DFT results

r²SCAN predicts that Ti5Te4 (I4/m) has a hyperbolic window width ΔE of 0.00 eV, a chroma C* of 6, a CIE L* of 70, an a* value of 1, a color coordinate b* of 6 and a plasma energy (minimum over polarisation directions) of 2.04 eV.
r²SCAN gives Ba2Cd3Sb4 (C222) a hyperbolic window width ΔE of 0.00 eV, a chroma C* of 4, a CIE L* of 74, an a* value of -4, a color coordinate b* of 0.00 and a plasma energy (minimum over polarisation directions) of 1.81 eV.